Calculated properties

Within HSE12s, the V_In^0 defect (next to 2 In and 10 Ti) in intermetallic Ti5In3 in Cmmm, No. 65 (32-atom supercell) is found to have a DOS within ~0.4 eV of EF of 0.845 states/eV per atom.
Au5InGe (gold indium germanide) in P4/mmm, No. 123 was studied in DFT (PBEsol), where its DOS within ~0.4 eV of EF equals 0.316 states/eV per atom.
The V_Zn^0 defect (14-fold site) in intermetallic Rh2AgZn3 in Cmmm, No. 65 (24-atom supercell) was studied in DFT (PBEsol), where its DOS within ~0.4 eV of EF equals 0.368 states/eV per atom.
Within r2SCAN+rVV10, the V_Mn^0 defect (site 1 of 3) in intermetallic Mn5FeCo6 in Cmmm, No. 65 (36-atom supercell) is found to have a DOS within ~0.4 eV of EF of 0.697 states/eV per atom, a spin polarization near EF of 28.26 %, a total magnetization of the cell of 81.49 μ_B and a maximum atom-resolved spin moment of 3.287 μ_B.
Within HISS, Zr2TiGaC (zirconium titanium gallium carbide) in Cmcm, No. 63 is found to have a DOS within ~0.4 eV of EF of 0.500 states/eV per atom and a formation energy referenced to the Cmcm phases of Ti3GaC and Zr3GaC of 61.05 meV atom⁻¹.
Zr substituting for Hf in HfTa2N in P4/nmm (1 in 8) was studied in DFT (PBEsol), where its DOS within ~0.4 eV of EF equals 0.664 states/eV per atom.
intermetallic La3NiAl5 in P-62m, No. 189 was studied in HISS+SOC, where its DOS within ~0.4 eV of EF equals 0.399 states/eV per atom.
The Rh_Co defect in intermetallic ScCoSn4 in Fmmm, No. 69 (on 1 of 4 sublattice sites) was studied in r2SCAN meta-GGA, where its DOS within ~0.4 eV of EF equals 0.472 states/eV per atom.
intermetallic Ag2Ga3Al6 in R-3m, No. 166 was studied in DFT (PBEsol), where its DOS within ~0.4 eV of EF equals 0.350 states/eV per atom.
Within HSE06 hybrid DFT, Ge substituting for Si (next to 1 Ir, 1 Si and 7 Y) in Y2IrSi2 in C2/m (1 in 12) (remark: doubtful: the average over energy may be far from the value at the Fermi level itself, and can even change the other way) is found to have a DOS within ~0.4 eV of EF of 0.457 states/eV per atom.
Within HSE06 hybrid DFT, a neutral Si-on-Sn antisite (site 1 of 2) in SnSi5 in P3m1 (36-atom cell) is found to have a DOS within ~0.4 eV of EF of 0.036 states/eV per atom.
intermetallic Sc3CoAg2 in Cmmm, No. 65 was studied in TM, where its DOS within ~0.4 eV of EF equals 0.774 states/eV per atom.